crystal  symmetry  functional  atomic volume [Å³ per atom]
Hg2Ni3TeO8  C2/m  r2SCAN+U  14.0
DyNiCuSi2  P4/nmm  DFT-r2SCAN  15.0